Relaxed structures from a DFT study of an As vacancy near the interface of Al2O3 on In-terminated InAs(001)

They can include metastable forms and reference structures, such as a clean host or a free molecule. Learned potentials proposed many of the starting structures, and made any amorphous part.

A periodic cell (Al124As79H4In96O208, charge +1), relaxed in HSE06:
511
Lattice="12.2171 12.2171 0 -12.2171 12.2171 0 -0.1269 -0.2775 28.9809" pbc="T T T"
In 3.313 5.468 0.021
In 3.298 17.707 0.032
O -2.057 22.249 0.031
In -9.496 12.424 0.313
In 2.684 12.401 0.32
In -5.884 8.778 0.49
In 6.32 8.772 0.525
In -0.264 9.004 0.519
In -0.263 21.261 0.549
In -3.274 6.15 0.565
In -2.918 11.797 0.615
In -6.042 15.259 0.632
In 6.136 15.262 0.629
In -3.258 18.384 0.604
In 9.278 11.833 0.67
As 1.414 4.211 1.453
As 1.401 16.444 1.454
As 4.47 19.58 1.647
As 4.459 7.335 1.658
As 1.458 10.583 1.78
As 1.475 22.839 1.786
As -1.475 13.565 1.88
As 10.757 13.59 1.903
As -7.799 13.734 1.866
As 4.388 13.728 1.86
As -4.78 10.621 1.982
As 7.424 10.626 2.005
As -1.596 7.422 2.098
As 7.538 16.83 2.137
As -1.586 19.667 2.128
As -4.669 16.827 2.159
In 0.078 5.809 3.243
In 3.006 8.978 3.211
In 3.02 21.222 3.205
In 2.863 3.022 3.347
In 2.861 15.255 3.34
In 0.087 18.047 3.253
In -3.162 9.062 3.429
In 0.031 12.079 3.439
In -6.295 12.173 3.425
In 5.908 12.185 3.421
In -3.055 15.159 3.368
In 9.162 15.178 3.358
In 5.896 6.064 3.516
In 9.048 9.078 3.452
In 5.913 18.305 3.498
In 0.041 24.324 3.454
As 1.497 7.451 4.792
As 4.469 10.509 4.841
As 1.512 19.706 4.787
As -1.517 4.448 4.895
As -7.761 10.536 4.868
As -1.59 10.585 4.912
As 10.63 10.621 4.916
As -4.651 13.647 4.877
As 1.478 13.665 4.938
As 7.569 13.661 4.855
As -1.499 16.649 4.881
As 4.413 16.707 4.931
As 4.388 4.471 4.956
As -4.703 7.578 4.966
As 7.493 7.576 4.965
As -10.729 13.672 4.977
In -0.071 8.962 6.341
In -3.115 18.201 6.324
In -0.037 21.245 6.334
In -3.116 5.997 6.374
In -9.216 12.088 6.445
In -3.121 12.128 6.428
In 3.021 12.087 6.371
In 9.055 12.123 6.425
In -6.212 15.157 6.397
In 6.047 15.192 6.375
In -0.1 2.927 6.484
In 2.932 6.03 6.492
In -6.201 9.107 6.465
In 5.99 9.087 6.486
In -0.079 15.134 6.478
In 2.954 18.265 6.458
As 1.5 10.504 7.819
As -1.621 19.765 7.845
As 4.565 13.614 7.883
As -4.677 16.711 7.875
As 7.543 16.729 7.927
As 1.453 22.777 7.94
As 1.388 4.494 8.004
As -1.631 7.519 7.951
As 4.496 7.524 8.015
As -4.673 10.634 7.978
As 7.532 10.613 7.986
As -7.677 13.605 7.984
As -1.623 13.635 7.991
As 10.539 13.66 7.987
As 1.452 16.697 7.952
As 4.514 19.774 7.975
In 0.021 12.035 9.33
In 2.951 2.931 9.432
In 9.061 9.012 9.433
In 12.08 12.076 9.419
In -3.204 15.214 9.45
In 3.054 15.16 9.389
In -0.119 18.258 9.377
In -0.183 5.971 9.536
In -9.167 9.121 9.497
In -3.165 9.077 9.476
In 2.969 9.089 9.486
In 6.021 12.143 9.527
In 9.008 15.207 9.507
In -6.169 18.183 9.491
In 6.019 18.228 9.501
In -6.124 12.147 9.583
As 1.529 13.61 10.84
As 1.333 1.464 10.944
As -1.538 10.612 10.896
As -1.631 16.753 10.904
As 1.479 19.729 10.856
As 1.397 7.536 10.952
As -4.729 7.577 11.036
As 4.482 10.611 11.037
As 10.566 10.565 10.953
As -7.729 16.615 10.993
As 4.511 16.643 11.012
As -4.626 19.686 11.029
As -1.739 4.487 11.135
As -7.692 10.653 11.118
As -4.568 13.655 11.122
As 7.498 13.718 11.076
In -2.228 12.812 12.182
In -0.296 14.913 12.246
In -0.046 21.22 12.339
In 2.935 5.994 12.405
In 2.793 18.072 12.418
In 6.036 9.026 12.487
In -0.108 9.065 12.466
In 9.063 12.128 12.475
In -9.367 12.207 12.47
In 2.956 12.197 12.528
In -0.201 2.877 12.581
In -3.31 6.04 12.646
In -6.182 15.169 12.582
In -3.053 18.194 12.582
In -6.249 9.026 12.669
In 5.942 15.163 12.697
H -5.104 9.797 13.831
As 4.425 7.493 13.919
As 1.298 16.421 13.902
As -1.357 19.681 13.945
As 4.207 19.697 13.94
As 1.279 22.897 13.909
As 1.299 4.573 13.969
As -1.739 7.68 14.032
As 1.431 10.59 13.993
As 7.496 10.658 13.953
As -7.951 13.733 14.131
As 10.575 13.508 14.195
As 4.407 13.591 14.244
As -4.714 16.679 14.191
As 7.322 16.82 14.283
As -2.38 12.309 14.715
In -3.006 21.342 15.142
In -2.904 9.788 15.185
In -3.72 14.497 15.282
In -9.4 9.243 15.387
In 8.683 14.866 15.397
In 3.016 3.395 15.52
In 2.968 9.135 15.521
In 0.099 18.071 15.514
In 5.742 5.968 15.647
In -0.136 6.087 15.552
In 3.058 15.421 15.594
H -4.009 19.921 15.636
In 5.87 11.88 15.713
In -0.31 23.953 15.727
In -0.114 11.617 15.844
In 5.524 18.291 15.755
In -6.998 12.156 15.995
O 7.163 13.558 16.03
O -7.566 10.114 16.084
O 4.763 10.06 16.137
O -5.317 13.385 16.06
O -1.004 9.757 16.332
O -1.233 22.143 16.256
O 3.979 5.018 16.5
O -5.529 7.837 16.472
O 3.918 17.087 16.546
O -1.432 5.181 16.75
O -1.155 17.338 16.857
O 1.536 18.921 16.909
O 1.361 6.714 16.979
O 6.39 7.485 16.971
O 3.771 7.695 17.132
Al -6.943 8.758 17.077
Al 5.181 8.73 17.227
O -3.876 9.894 17.153
O -11.048 12.226 17.204
O 4.259 19.564 17.249
O 2.379 2.56 17.333
O 8.37 9.748 17.298
O 1.212 12.284 17.305
O -3.417 14.736 17.304
O 2.278 14.806 17.432
O 8.917 14.878 17.445
O 1.792 21.75 17.377
O -2.586 7.735 17.539
O 1.769 9.609 17.511
Al 3.011 6.104 17.585
Al 7.978 8.011 17.584
Al -4.296 8.212 17.643
O -2.452 19.892 17.557
O -0.835 13.874 17.682
O -4.005 17.479 17.691
Al -2.37 18.12 17.72
Al 3.096 18.25 17.694
O -0.757 1.718 17.78
Al -2.536 5.952 17.775
Al -5.08 13.519 17.816
Al 7.244 13.541 17.792
Al -1.526 21.402 17.827
Al 0.929 1.614 17.941
O -4.148 5.295 17.924
Al -1.445 9.104 17.864
O 6.027 12.239 17.943
Al 0.832 13.877 18.023
Al 1.335 8.057 18.135
O -6.451 12.374 18.074
Al 1.311 20.225 18.075
Al -10.421 11.043 18.345
Al 1.896 11.115 18.416
O 8.663 12.656 18.437
Al -4.027 15.931 18.447
O -6.467 9.608 18.523
Al -3.518 10.924 18.529
Al 8.669 10.933 18.54
O -3.681 12.617 18.464
O 5.756 9.59 18.608
Al -2.306 13.88 18.599
Al 8.17 15.943 18.625
Al 9.981 13.952 18.707
O -5.551 15.014 18.688
O -1.782 10.603 18.779
O 10.429 10.646 18.809
O 6.695 14.946 18.784
O 2.597 4.835 18.934
O -0.23 8.37 18.933
O -8.857 11.313 18.9
O -0.211 20.677 18.872
Al 2.932 3.102 18.953
Al -7.188 11.139 19.046
Al 5.131 11.192 19.014
O 3.459 11.429 18.953
O 2.566 17.047 19.045
Al 2.798 15.293 19.075
O -4.786 7.687 19.239
O 2.484 19.575 19.202
O 2.439 7.304 19.291
O 7.63 7.64 19.338
O -6.693 17.338 19.416
O -2.188 5.914 19.499
O 5.459 17.301 19.465
O -2.256 18.091 19.47
O 1.608 2.073 19.594
O 1.434 14.327 19.695
O -3.079 15.14 19.734
O -11.449 11.492 19.85
O -3.003 3.027 19.88
Al -5.883 6.459 19.903
Al 6.373 6.489 19.907
O -4.17 10.111 19.895
O 0.801 11.45 19.883
O 8.039 10.211 19.967
Al -6.421 15.758 20.041
Al -1 11.448 20.133
O -7.986 14.85 20.081
O 4.162 14.803 20.121
Al 5.726 15.708 20.068
Al -5.685 9.111 20.19
Al 6.585 9.148 20.219
Al 11.183 11.498 20.153
O -1.608 13.084 20.198
O 0.241 6.121 20.337
O 5.282 7.811 20.327
O 10.607 13.137 20.303
O -0.747 15.663 20.269
O 0.21 18.433 20.323
O -0.653 3.349 20.437
Al 1.952 5.652 20.416
O -6.978 7.798 20.371
Al -1.081 4.986 20.496
Al 3.575 7.869 20.529
Al -1.12 17.294 20.521
Al 1.864 17.816 20.5
Al 3.526 20.094 20.516
Al -0.594 7.743 20.583
Al -0.58 20.069 20.555
O -6.696 10.702 20.754
O 5.569 10.731 20.783
Al -3.206 18.91 20.751
Al -3.124 6.535 20.921
O -2.315 20.419 20.907
Al 0.839 2.765 21.031
O -2.345 8.104 20.985
O -4.759 6.059 21.237
O -9.254 9.385 21.235
O 2.99 9.364 21.23
Al -2.13 14.541 21.202
Al 0.56 14.958 21.216
O -4.763 18.294 21.254
Al -2.121 2.366 21.371
Al -3.303 9.692 21.412
Al 8.937 9.746 21.439
Al -10.664 12.141 21.368
Al 1.608 12.06 21.397
O 3.115 6.468 21.483
O -1.611 10.481 21.496
O 10.61 10.548 21.539
O 3.025 18.713 21.489
O 1.73 4.191 21.565
O 3.354 12.207 21.624
O -8.903 12.278 21.576
O -6.263 13.277 21.611
Al -7.966 13.839 21.621
O -5.498 15.79 21.554
O 6.664 15.785 21.577
O 5.92 13.281 21.666
Al 4.2 13.806 21.672
O 1.542 16.425 21.651
O -2.068 5.446 21.871
O -4.882 8.797 21.927
O 7.384 8.785 21.94
Al -8.144 10.61 21.943
O -2.101 17.852 21.867
O 0.3 8.215 21.965
Al 4.12 10.57 21.953
O 0.279 20.514 21.974
O 0.843 1.37 22.089
Al -5.61 11.73 22.241
O 1.027 13.493 22.152
O -3.932 11.175 22.273
Al 6.6 11.73 22.264
O -3.391 13.92 22.339
O 0.864 10.847 22.438
O 8.278 11.162 22.364
O 8.766 13.886 22.357
O 0.859 23.155 22.438
Al 1.673 9.263 22.494
O -0.919 14.899 22.534
Al 1.653 21.554 22.501
Al -5.113 14.376 22.562
Al 7.064 14.383 22.608
Al -5.17 5.123 22.713
Al -5.125 17.375 22.713
O -1.208 2.959 22.906
O -8.32 14.889 22.927
Al 4.045 6.398 22.958
O 3.832 14.877 22.955
O -6.922 17.378 22.978
O 5.232 17.372 22.979
Al 3.978 18.608 22.955
O -7.424 7.894 23.149
O 4.848 7.909 23.112
Al -0.775 10.684 23.065
Al -0.776 23.01 23.097
O -6.847 10.929 23.157
O 5.392 10.889 23.193
Al 1.52 4.555 23.344
O 0.146 5.579 23.423
Al -5.714 8.135 23.371
Al 6.55 8.154 23.394
Al -3.203 12.396 23.405
Al 1.383 16.811 23.416
O -3.775 4.331 23.505
O -1.332 12.345 23.491
Al 8.978 12.416 23.463
O 10.856 12.443 23.509
O -3.698 16.643 23.496
O 0.028 17.885 23.512
Al -0.125 1.685 23.639
Al -1.746 4.918 23.592
O 3.044 10.34 23.6
O -9.187 10.405 23.588
Al -0.029 13.742 23.603
Al -1.896 17.492 23.629
O -5.035 12.801 23.742
Al 0.029 7.395 23.807
O 1.81 8.178 23.833
O 7.154 12.795 23.796
Al 0.003 19.746 23.827
Al -7.381 15.942 23.904
Al 4.775 15.931 23.913
O 1.774 20.475 23.851
O 2.863 5.544 24.029
O -5.016 6.603 23.952
O 2.777 17.797 24.048
O -4.984 18.84 23.995
O -5.79 15.099 24.142
O -0.712 9.315 24.16
O 6.341 15.071 24.181
O -0.687 21.642 24.195
O 1.096 3.112 24.25
O -1.735 6.694 24.277
O 1.011 15.33 24.284
O -1.809 19.154 24.325
Al -7.933 11.317 24.441
Al 4.279 11.275 24.455
O -5.655 9.075 24.944
O -3.285 11.322 24.91
O 6.585 9.071 24.983
O 8.938 11.346 24.969
O -7.694 12.911 25.027
Al -3.901 3.621 25.109
Al 2.679 9.141 25.061
Al -9.551 9.199 25.073
O 4.489 12.87 25.055
Al -3.863 15.86 25.077
O 0.642 0.897 25.229
O 0.677 13.058 25.227
O -2.149 4.113 25.312
Al -5.685 13.507 25.301
Al 6.487 13.496 25.338
O -2.109 16.411 25.252
O 4.541 4.52 25.529
Al -4.72 10.449 25.515
O 4.483 16.74 25.532
Al 7.497 10.464 25.553
Al 3.42 5.929 25.714
Al -4.916 6.391 25.747
O 0.4 7.503 25.681
O 3.604 7.725 25.748
Al 3.403 18.182 25.719
O 0.36 19.788 25.711
O 4.215 10.13 25.798
O -8.002 10.17 25.777
O -3.998 14.234 25.846
Al -4.874 18.634 25.791
O 3.559 19.989 25.766
Al 1.332 2.452 25.863
Al -0.226 9.241 25.886
O 8.168 14.228 25.901
Al 1.309 14.642 25.866
Al -0.225 21.538 25.93
Al -1.783 6.87 26.005
O 1.44 10.113 26.001
O 1.444 22.398 26.02
O -4.976 4.621 26.15
O -4.921 16.847 26.147
Al -1.748 19.186 26.07
Al -7.017 8.441 26.16
Al 5.221 8.425 26.192
O -5.747 11.733 26.185
O 6.448 11.726 26.228
O -0.827 10.899 26.396
Al 0.696 11.74 26.422
Al -11.524 11.807 26.43
O -6.4 6.86 26.509
O -3.482 7.09 26.463
Al -2.508 11.178 26.517
O -3.451 19.33 26.538
O -0.827 23.18 26.451
O 5.864 6.858 26.57
Al 9.701 11.196 26.575
Al -8.078 13.616 26.602
Al 4.097 13.584 26.62
O -6.54 14.475 26.65
O 5.625 14.458 26.689
O -9.423 14.591 26.701
O 2.762 14.572 26.719
Al -1.303 4.014 26.835
Al -6.515 16.267 26.761
Al -1.284 16.264 26.796
Al 5.646 16.252 26.757
O -1.487 8.405 26.898
O -3.768 9.953 26.898
O 8.438 9.971 26.948
O 0.204 3.13 27.002
O -0.812 5.695 27.031
O 0.2 15.348 27.004
O -0.799 17.947 27.031
O -1.478 20.707 26.969
O 2.316 5.653 27.064
Al -7.08 10.989 27.098
Al 5.114 10.968 27.12
O 2.308 17.909 27.077
Al 0.758 6.582 27.16
Al 0.767 18.846 27.178
Al -3.484 14.026 27.572
Al 8.715 14.03 27.616
Al -3.1 8.559 27.733
O -6.687 9.406 27.702
O 5.517 9.393 27.738
O -8.132 12.207 27.735
O -2.742 12.426 27.682
O 9.458 12.437 27.738
O 4.045 12.175 27.751
Al -3.105 20.813 27.805
O -2.13 2.888 27.914
O -2.136 15.126 27.853
O -11.228 12.609 28
O 0.956 12.565 27.99
H -3.059 5.042 28.103
H -3.027 17.259 28.158
O -7.185 16.473 28.383
O 5.003 16.488 28.386
O 0.941 7.557 28.542
O 0.939 19.814 28.564
In -0.247 2.083 28.814
O -4.674 13.921 28.796
O 7.53 13.923 28.845
In -0.271 14.296 28.792
O -4.189 7.743 28.91
O -2.168 9.722 28.94
O -4.189 19.975 28.969

A periodic cell (Al124As79H4In96O208, net moment 1 μB), relaxed in HSE06:
511
Lattice="12.2171 12.2171 0 -12.2171 12.2171 0 -0.1269 -0.2775 28.9809" pbc="T T T"
In 3.316 5.468 0.021
In 3.301 17.706 0.032
O -2.054 22.25 0.025
In -9.498 12.428 0.314
In 2.681 12.407 0.32
In -5.882 8.781 0.494
In 6.321 8.775 0.53
In -0.262 9.006 0.529
In -3.274 6.151 0.568
In -2.911 11.795 0.619
In -6.04 15.266 0.638
In 6.137 15.267 0.636
In -3.258 18.385 0.609
In -0.261 21.264 0.558
In 9.282 11.832 0.675
As 1.401 16.443 1.448
As 1.414 4.211 1.451
As 4.469 19.582 1.643
As 4.459 7.336 1.656
As 1.459 10.588 1.782
As 1.476 22.844 1.788
As -1.475 13.569 1.877
As 10.758 13.593 1.903
As -7.799 13.737 1.865
As 4.387 13.73 1.859
As -4.78 10.624 1.981
As 7.424 10.629 2.007
As -1.597 7.422 2.101
As 7.539 16.834 2.142
As -1.586 19.668 2.132
As -4.668 16.832 2.165
In 0.077 5.808 3.247
In 3.005 8.98 3.213
In 3.021 21.223 3.206
In 2.862 3.022 3.349
In 2.858 15.256 3.34
In 0.088 18.043 3.255
In -3.164 9.064 3.433
In 0.028 12.083 3.439
In -6.296 12.175 3.427
In 5.905 12.188 3.423
In -3.055 15.157 3.371
In 9.162 15.178 3.362
In 5.894 6.068 3.52
In 9.047 9.079 3.458
In 5.91 18.31 3.499
In 0.038 24.326 3.457
As 1.497 7.452 4.791
As 4.469 10.51 4.842
As 1.511 19.707 4.784
As -1.518 4.449 4.898
As -7.762 10.537 4.868
As -1.591 10.587 4.913
As 10.629 10.622 4.918
As -4.653 13.648 4.877
As 1.477 13.666 4.937
As 7.568 13.663 4.855
As -1.5 16.649 4.881
As 4.412 16.708 4.927
As 4.386 4.472 4.957
As -4.704 7.58 4.968
As 7.492 7.577 4.969
As -10.73 13.673 4.979
In -0.072 8.962 6.342
In -3.115 18.2 6.328
In -0.037 21.244 6.335
In -3.117 5.999 6.377
In -9.215 12.088 6.447
In -3.122 12.129 6.429
In 3.02 12.089 6.372
In 9.054 12.126 6.427
In -6.214 15.156 6.399
In 6.046 15.195 6.375
In -0.1 2.929 6.488
In 2.93 6.032 6.493
In -6.202 9.11 6.467
In 5.989 9.09 6.49
In -0.081 15.135 6.479
In 2.953 18.267 6.455
As 1.5 10.504 7.818
As -1.623 19.766 7.846
As 4.566 13.615 7.882
As -4.68 16.71 7.876
As 1.453 16.699 7.95
As 7.542 16.73 7.929
As 1.451 22.778 7.939
As 1.388 4.496 8.005
As -1.632 7.521 7.954
As 4.495 7.524 8.016
As -4.673 10.636 7.978
As 7.532 10.615 7.987
As -7.678 13.606 7.986
As -1.623 13.634 7.992
As 10.538 13.662 7.988
As 4.512 19.773 7.973
In 0.023 12.035 9.33
In 2.95 2.932 9.434
In 9.06 9.013 9.435
In 12.08 12.078 9.42
In -3.206 15.213 9.45
In 3.058 15.164 9.385
In -0.118 18.258 9.375
In -0.186 5.971 9.538
In -9.17 9.12 9.493
In -3.167 9.079 9.478
In 2.968 9.088 9.487
In 6.022 12.145 9.528
In 9.008 15.209 9.509
In -6.17 18.182 9.494
In 6.017 18.23 9.502
In -6.124 12.147 9.583
As 1.533 13.612 10.835
As 1.332 1.467 10.944
As -1.538 10.614 10.898
As -1.63 16.753 10.902
As 1.478 19.728 10.856
As 1.397 7.535 10.954
As -4.732 7.579 11.04
As 4.483 10.609 11.037
As 10.566 10.567 10.953
As -7.729 16.614 10.996
As 4.511 16.643 11.014
As -4.625 19.684 11.03
As -1.74 4.488 11.137
As -7.697 10.652 11.113
As -4.568 13.655 11.125
As 7.499 13.719 11.079
In -2.227 12.812 12.186
In -0.297 14.91 12.239
In -0.045 21.223 12.338
In 2.932 5.989 12.408
In 2.79 18.069 12.418
In 6.035 9.023 12.487
In -0.112 9.062 12.467
In 9.064 12.127 12.478
In -9.364 12.211 12.466
In 2.958 12.199 12.523
In -0.204 2.876 12.583
In -3.314 6.037 12.645
In -6.181 15.169 12.586
In -3.053 18.189 12.584
In -6.259 9.028 12.665
In 5.941 15.162 12.7
H -5.13 9.813 13.828
As 4.427 7.487 13.922
As 1.294 16.417 13.902
As -1.354 19.679 13.941
As 4.203 19.694 13.944
As 1.279 22.902 13.906
As 1.296 4.57 13.974
As -1.743 7.677 14.033
As 1.435 10.588 13.987
As 7.497 10.653 13.955
As -7.948 13.73 14.132
As 10.574 13.506 14.201
As 4.408 13.588 14.246
As -4.712 16.677 14.195
As 7.32 16.819 14.288
As -2.376 12.306 14.72
In -2.999 21.339 15.139
In -2.9 9.786 15.184
In -3.72 14.493 15.28
In -9.404 9.245 15.38
In 8.682 14.864 15.396
In 3.02 3.392 15.519
In 2.97 9.129 15.513
In 0.099 18.072 15.512
In -0.138 6.088 15.553
In 3.056 15.417 15.591
H -4.005 19.922 15.647
In 5.741 5.96 15.652
In 5.872 11.875 15.712
In -0.311 23.948 15.726
In -0.106 11.611 15.836
In 5.523 18.286 15.755
In -6.996 12.149 15.992
O 7.162 13.555 16.033
O -7.572 10.107 16.092
O 4.759 10.058 16.143
O -5.316 13.38 16.064
O -1 9.754 16.335
O -1.231 22.136 16.261
O 3.977 5.014 16.509
O -5.53 7.839 16.474
O 3.914 17.081 16.547
O -1.434 5.182 16.754
O -1.152 17.344 16.862
O 1.537 18.918 16.913
O 1.359 6.71 16.985
O 6.387 7.486 16.974
O 3.768 7.691 17.141
Al -6.947 8.752 17.08
Al 5.176 8.727 17.23
O -3.874 9.896 17.156
O -11.05 12.225 17.208
O 2.378 2.559 17.336
O 8.363 9.751 17.298
O 1.211 12.283 17.306
O -3.414 14.736 17.305
O 4.264 19.553 17.263
O 2.278 14.803 17.434
O 8.916 14.877 17.448
O 1.791 21.749 17.381
O -2.589 7.736 17.542
O 1.772 9.609 17.516
Al 3.008 6.1 17.585
Al 7.976 8.014 17.58
Al -4.298 8.216 17.642
O -2.454 19.895 17.565
O -0.834 13.879 17.688
O -4.005 17.48 17.696
Al -2.371 18.123 17.722
Al 3.096 18.244 17.693
O -0.755 1.725 17.789
Al -2.539 5.952 17.777
Al -5.083 13.516 17.817
Al 7.244 13.539 17.794
Al -1.523 21.4 17.831
Al 0.931 1.614 17.942
O -4.151 5.295 17.933
Al -1.446 9.104 17.865
O 6.032 12.234 17.949
Al 0.833 13.875 18.024
Al 1.336 8.058 18.136
O -6.453 12.373 18.078
Al 1.312 20.223 18.076
Al -10.422 11.041 18.346
Al 1.896 11.115 18.416
O 8.665 12.656 18.44
Al -4.026 15.93 18.446
O -6.468 9.604 18.525
Al -3.518 10.926 18.531
Al 8.666 10.933 18.54
O -3.682 12.619 18.469
O 5.746 9.587 18.614
Al -2.307 13.882 18.599
Al 8.17 15.941 18.627
Al 9.981 13.952 18.709
O -5.55 15.013 18.688
O -1.783 10.602 18.781
O 10.426 10.643 18.812
O 6.696 14.944 18.787
O 2.596 4.834 18.939
O -0.231 8.37 18.934
O -8.86 11.308 18.91
O -0.21 20.676 18.875
Al 2.932 3.102 18.953
Al -7.19 11.136 19.046
Al 5.129 11.191 19.015
O 3.458 11.437 18.959
O 2.566 17.044 19.047
Al 2.799 15.291 19.075
O -4.786 7.688 19.24
O 2.479 19.573 19.209
O 2.433 7.305 19.299
O 7.627 7.642 19.338
O -6.695 17.338 19.418
O -2.188 5.915 19.501
O 5.456 17.299 19.468
O -2.255 18.091 19.472
O 1.61 2.071 19.598
O 1.435 14.325 19.698
O -3.079 15.141 19.737
O -3.002 3.027 19.883
Al -5.882 6.457 19.899
Al 6.373 6.488 19.905
O -4.17 10.111 19.896
O 0.801 11.45 19.885
O -11.452 11.491 19.851
O 8.037 10.212 19.968
Al -6.421 15.758 20.04
Al -1 11.448 20.133
O -7.986 14.849 20.081
O 4.162 14.801 20.122
Al 5.726 15.706 20.068
Al -5.685 9.109 20.191
Al 6.584 9.146 20.218
Al 11.181 11.498 20.153
O -1.608 13.083 20.201
O 0.238 6.12 20.341
O 5.283 7.808 20.333
O 10.606 13.136 20.306
O -0.746 15.663 20.27
O 0.21 18.432 20.325
O -0.652 3.348 20.441
Al 1.951 5.655 20.417
O -6.977 7.795 20.373
Al -1.083 4.984 20.497
Al 3.575 7.868 20.53
Al -1.12 17.293 20.521
Al 1.865 17.818 20.499
Al 3.527 20.092 20.517
Al -0.594 7.742 20.583
Al -0.58 20.067 20.555
O -6.696 10.701 20.756
O 5.569 10.731 20.786
Al -3.206 18.909 20.752
Al -3.125 6.534 20.921
O -2.316 20.418 20.908
Al 0.84 2.765 21.032
O -2.345 8.103 20.987
O -4.759 6.057 21.235
O -9.253 9.383 21.236
O 2.991 9.364 21.23
Al -2.13 14.54 21.203
Al 0.561 14.958 21.216
O -4.763 18.292 21.252
Al -2.121 2.364 21.373
Al -3.302 9.691 21.412
Al 8.937 9.746 21.439
Al -10.665 12.142 21.367
Al 1.608 12.061 21.396
O 3.115 6.468 21.486
O -1.611 10.481 21.496
O 10.609 10.547 21.54
O 3.027 18.712 21.491
O 1.73 4.191 21.567
O 3.354 12.206 21.628
O -8.904 12.279 21.578
O -6.264 13.276 21.611
Al -7.965 13.839 21.621
O -5.499 15.789 21.554
O 6.664 15.783 21.577
O 5.92 13.28 21.667
Al 4.201 13.805 21.672
O 1.543 16.426 21.65
O -2.07 5.445 21.872
O -4.882 8.795 21.927
O 7.385 8.784 21.941
Al -8.144 10.61 21.943
O -2.1 17.851 21.868
O 0.3 8.215 21.963
Al 4.12 10.569 21.954
O 0.279 20.514 21.973
O 0.843 1.37 22.09
Al -5.611 11.728 22.24
O 1.026 13.493 22.152
O -3.931 11.173 22.274
Al 6.6 11.727 22.264
O -3.391 13.919 22.34
O 0.865 10.848 22.438
O 8.278 11.161 22.365
O 8.766 13.884 22.359
O 0.859 23.155 22.438
Al 1.674 9.263 22.493
O -0.92 14.899 22.534
Al 1.653 21.554 22.5
Al -5.114 14.374 22.562
Al 7.064 14.382 22.608
Al -5.17 5.121 22.711
Al -5.125 17.373 22.712
O -1.21 2.958 22.909
O -8.32 14.889 22.926
Al 4.045 6.398 22.96
O 3.832 14.876 22.954
O -6.922 17.377 22.979
O 5.233 17.369 22.979
Al 3.98 18.606 22.956
O 4.848 7.908 23.117
Al -0.774 10.684 23.065
Al -0.776 23.01 23.096
O -7.423 7.893 23.151
O -6.847 10.928 23.157
O 5.392 10.887 23.195
Al 1.52 4.556 23.345
O 0.146 5.58 23.424
Al -5.714 8.133 23.37
Al 6.55 8.153 23.395
Al -3.203 12.395 23.406
Al 1.385 16.812 23.416
O -3.776 4.329 23.504
O -1.332 12.345 23.49
Al 8.978 12.414 23.465
O 10.855 12.442 23.509
O -3.698 16.641 23.494
O 0.029 17.885 23.513
Al -0.125 1.685 23.64
Al -1.745 4.917 23.592
O 3.044 10.339 23.6
O -9.188 10.405 23.588
Al -0.029 13.742 23.603
Al -1.894 17.491 23.629
O -5.034 12.799 23.741
Al 0.029 7.396 23.807
O 1.811 8.177 23.83
O 7.154 12.793 23.796
Al 0.004 19.746 23.827
O 1.774 20.475 23.849
O -5.015 6.602 23.949
Al -7.381 15.94 23.905
Al 4.775 15.93 23.914
O 2.864 5.544 24.03
O 2.78 17.797 24.049
O -4.982 18.838 23.992
O -5.791 15.096 24.14
O 1.096 3.112 24.249
O -0.711 9.314 24.158
O 6.341 15.068 24.179
O -0.687 21.642 24.193
O -1.736 6.694 24.275
O 1.013 15.33 24.28
O -1.809 19.154 24.323
Al -7.934 11.317 24.44
Al 4.279 11.273 24.456
O -5.655 9.074 24.943
O -3.285 11.321 24.911
O 6.586 9.07 24.982
O 8.938 11.344 24.97
O -7.696 12.911 25.025
Al -3.901 3.619 25.108
Al 2.677 9.139 25.061
O 4.486 12.868 25.052
Al -3.86 15.859 25.076
Al 2.665 21.417 25.072
O 0.641 0.898 25.227
O 0.677 13.058 25.223
O -2.108 16.412 25.25
O -2.15 4.115 25.311
Al -5.684 13.506 25.3
Al 6.488 13.494 25.337
O 4.542 4.518 25.529
Al -4.72 10.448 25.514
O 4.484 16.737 25.532
Al 7.497 10.463 25.553
Al 3.422 5.928 25.716
Al -4.919 6.388 25.744
O 0.401 7.505 25.679
O 3.602 7.725 25.749
Al 3.408 18.183 25.721
O 0.36 19.789 25.71
O 4.215 10.128 25.798
O -8.003 10.17 25.776
O -3.996 14.232 25.843
Al -4.874 18.631 25.789
O 3.556 19.991 25.765
Al 1.332 2.452 25.862
Al -0.228 9.24 25.885
O 8.17 14.226 25.898
Al 1.31 14.642 25.863
Al -0.226 21.538 25.929
Al -1.788 6.868 26.002
O 1.439 10.113 25.997
O 1.443 22.399 26.016
O -4.977 4.618 26.147
O -4.92 16.845 26.144
Al -1.751 19.186 26.068
Al -7.018 8.442 26.158
Al 5.22 8.424 26.192
O -5.748 11.732 26.183
O 6.446 11.725 26.226
O -0.829 10.899 26.393
Al 0.696 11.74 26.418
Al -11.525 11.808 26.429
O -0.828 23.181 26.448
O -6.408 6.855 26.497
O -3.487 7.087 26.46
Al -2.509 11.176 26.519
O -3.453 19.327 26.536
O 5.861 6.854 26.563
Al 9.7 11.193 26.578
Al -8.077 13.614 26.601
Al 4.097 13.581 26.618
O -6.54 14.473 26.645
O 5.625 14.455 26.684
O -9.422 14.591 26.697
O 2.764 14.572 26.714
Al -1.302 4.014 26.835
Al 5.647 16.247 26.756
Al -6.513 16.264 26.76
Al -1.281 16.266 26.794
O -1.492 8.405 26.889
O -3.77 9.951 26.897
O 8.435 9.97 26.949
O 0.206 3.133 26.998
O -0.813 5.696 27.028
O 0.203 15.353 26.997
O -0.799 17.95 27.028
O -1.484 20.709 26.96
O 2.314 5.653 27.062
Al -7.08 10.988 27.097
Al 5.113 10.966 27.121
O 2.308 17.911 27.074
Al 0.757 6.584 27.158
Al 0.768 18.848 27.176
Al -3.482 14.028 27.571
Al 8.716 14.031 27.615
Al -3.1 8.559 27.733
O -6.684 9.404 27.699
O 5.518 9.39 27.737
O -8.131 12.207 27.733
O 4.046 12.174 27.749
O -2.747 12.425 27.681
O 9.454 12.436 27.738
O -2.133 15.126 27.849
Al -3.105 20.814 27.806
O -2.129 2.887 27.912
O -11.227 12.611 27.995
O 0.958 12.565 27.983
H -3.057 5.045 28.105
H -3.024 17.261 28.163
O -7.183 16.474 28.38
O 5.007 16.487 28.383
O 0.936 7.563 28.537
O 0.936 19.823 28.557
In -0.239 2.089 28.817
O -4.677 13.933 28.79
O 7.526 13.932 28.839
In -0.259 14.303 28.794
O -4.19 7.743 28.907
O -2.165 9.722 28.934
O -4.189 19.975 28.967
